Computed values

| Compound | Symmetry | Case | Functional | Remark | Surface energy [J/m²] |
|---|---|---|---|---|---|
| (110) ZnAg$_4$Ca$_5$ surface | P4/mmm | 7.8 Å film | HSE06 | doubtful: it includes the strain energy of another functional's geometry | 0.6 |
| Al2BP2As | P3m1 | (11-20) surface, 3.7 Å film | TPSS | doubtful: it includes the strain energy of another functional's geometry | 0.6 |
| (110) Cr$_4$W$_3$V surface | P4/mmm | 4.2 Å film | r2SCAN+rVV10 | - | 3.7 |
| (100) Au$_6$La$_5$Sr surface | Cmmm | 7.9 Å film | HISS | doubtful: it includes the strain energy of another functional's geometry | 0.8 |
| (0001) Ni$_3$Mg surface | P6$_3$/mmc | 6.2 Å film | PBEsol | - | 1.8 |
| (100) Pd$_2$SrP$_4$ surface | I4/mmm | 3.4 Å film | mBEEF | doubtful: it includes the strain energy of another functional's geometry | 0.7 |
| (10$\bar{1}$0) Ir$_3$ZrY$_2$ surface | P6$_3$/mmc | 4.9 Å film | HSEsol | doubtful: it includes the strain energy of another functional's geometry | 2.0 |
| (110) Co$_4$Fe surface | I4/m | 13.2 Å film | r2SCAN | - | 2.8 |
| (001) CuAgLa surface | C2/m | 11.5 Å film | PBEsol | - | 1.0 |
| (001) V$_2$TaN surface | C2/m | 5.6 Å film | PBEsol+SOC | - | 3.7 |
| (100) Mo$_3$Ta$_4$ surface | C2/m | 10.1 Å film | HSE06 | doubtful: it includes the strain energy of another functional's geometry | 3.1 |
| Ta2V2CN3 | P3m1 | (11-20) surface, 6.2 Å film | PET-OMat-S (machine-learned potential) | - | 1.4 |
| Y3GeTe2 | Immm | (100) surface, 6.3 Å film | LDA | doubtful: it includes the strain energy of another functional's geometry | 1.3 |
| Hg3ZnS4 | Cm | (010) surface, 10.1 Å film | SCAN+rVV10 | doubtful: it includes the strain energy of another functional's geometry | 0.4 |
| (010) CoCr$_2$C surface | Pnma | 9.7 Å film | mBEEF | doubtful: it includes the strain energy of another functional's geometry | 2.2 |
| (100) ScLa$_2$Te$_2$S$_2$ surface | I4/mmm | 11.9 Å film | PBEsol | - | 0.5 |
| (010) Cr$_4$N surface | Fdd2 | 9.2 Å film | HSE06 | doubtful: it includes the strain energy of another functional's geometry | 2.7 |
| (110) AuV$_2$S$_4$ surface | Imm2 | 15.3 Å film | r2SCAN | - | 0.9 |
| BaAg2VS4 | I222 | (010) surface, 7.0 Å film | HSE06 | doubtful: it includes the strain energy of another functional's geometry | 0.1 |
| (110) Cu$_2$NiMo surface | P4mm | 5.5 Å film | PBEsol | - | 2.5 |
| (100) CoCu$_2$Sr$_2$O$_2$S$_2$ surface | I4/mmm | 3.8 Å film | PBEsol | - | 0.8 |
| Rb2LiRhH6 | P-3m1 | (11-20) surface, 8.9 Å film | PBEsol | - | 0.3 |
| (001) VGdO$_3$ surface | Pnma | 7.9 Å film | HSE06 | not the ground state; doubtful: it includes the strain energy of another functional's geometry | 1.4 |
| (110) chalcopyrite BeGeAs$_2$ surface | - | 3.8 Å film | r2SCAN | - | 0.7 |
| ZrTa2N | P4/nmm | (100) surface, 4.9 Å film | PBEsol | - | 2.7 |
| (100) In$_3$PtBa surface | P4/nmm | 7.2 Å film | r2SCAN+SOC | doubtful: it includes the strain energy of another functional's geometry | 0.7 |
| HfTa2N | P4/nmm | (100) surface, 6.5 Å film | PET-OMAD-S (machine-learned potential) | - | 2.6 |
| (11$\bar{2}$0) Cu$_5$Ni$_2$Co surface | R3m | 6.2 Å film | r2SCAN+rVV10 | doubtful: it includes the strain energy of another functional's geometry | 2.4 |
| Bi2O2Se | C2/c | (100) surface, 12.4 Å film | r2SCAN | - | 0.2 |
| TiNbCN | I41md | (110) surface, 7.7 Å film | r2SCAN | - | 3.2 |
| (11$\bar{2}$0) Co$_2$RhMo surface | P3m1 | 8.0 Å film | PBEsol | - | 2.7 |
| IrSiTe | P21/c | (001) surface, 11.6 Å film | PET-OMAD-S+D3(BJ) (machine-learned potential) | - | 1.8 |